Computed values

| crystal | symmetry | case | functional | remark | result |
|---|---|---|---|---|---|
| trigonal RaAlO6I | P312, #149 | neutral native O interstitial (O_i), 27-atom cell, chemical potentials of the pure elements | r2SCAN | doubtful: the cell's symmetry or starting geometry may have kept it from a lower structure | E_f 2.85 eV |
| MgRh2 | P63/mmc | (10-10) surface, 8.8 Å film | HSE12 | - | DOS within ~0.2 eV of EF 0.451 states/eV per atom |
| CaMg2Rh | Pnma | In substituting for Mg, 1 in 16 | PBEsol | - | DOS within ~0.4 eV of EF 0.496 states/eV per atom |
| rhombohedral Pb3Sn2STe4 (11-20) surface | R3m, #160 | thickness t = 4.4 Å | LDA | doubtful: it includes the strain energy of another functional's geometry | surface energy σ 0.36 J m-2 |
| TiTaMnIr | - | slab cut parallel to the (110) plane, slab thickness of about 9 Å | r2SCAN | doubtful | DOS within ~0.2 eV of EF 0.622 states/eV per atom; spin polarization near the Fermi level -30.11 %; highest spin magnetic moment among all atomic sites 2.406 μ_B |
| tetragonal Ta3Pd7Au2 | I4/mmm, #139 | - | N12 | - | DOS within ~0.4 eV of EF 0.513 states/eV per atom |
| orthorhombic Rh3Ni (110) surface | Pmmm, #47 | thickness t = 10.8 Å | HSE06 | - | computed energy gap 0.00 eV |
| Ca3Ag8Ga | Cm | neutral Ag vacancy (site 2 of 4), 36-atom cell, from the pure elements | HSE06 | doubtful: it includes the strain energy of another functional's geometry | E_f 0.92 eV |
| RbCo3O6 | C2/m | (010) surface, 16.8 Å film | HSE06 | - | computed energy gap 0.00 eV |
| MnSb2O6 | P-31m | (11-20) surface, 7.8 Å film | SevenNet-l3i5 (machine-learned potential) | - | surface energy σ 1.19 J m-2 |
| tetragonal TaRuRhGe | I-4m2, #119 | - | r2SCAN+D3(BJ) | - | E_form -0.50 eV per atom |
| orange HgI2 | I41/amd, #141 | two-dimensional crystal, 1-layer | HSE06+D3 | - | VBM depth below vacuum 7.06 eV |
| tetragonal AgTlI2 (100) surface | I4/mcm, #140 | thickness t = 4.1 Å | HSE06 | - | computed energy gap 2.92 eV |
| orthorhombic SnSi5C6 | Pmm2, #25 | - | HSE06 | - | computed max. energy gap near EF 1.702 eV; computed HOMO-LUMO gap 1.702 eV |
| trigonal LaAlPbGe | P3m1, #156 | - | HSEsol | - | V/N 25.9 Å³/atom |
| monoclinic As2SSe2 | C2/m, #12 | Cl-on-Se substitution (Cl_Se) (3-fold site), 1/12 substitution | LDA | doubtful: the moment doesn't fit the electron count, so bands are partly filled on this k-mesh | total spin magnetic moment of the cell 0.610 μ_B; highest spin magnetic moment among all atomic sites 0.065 μ_B |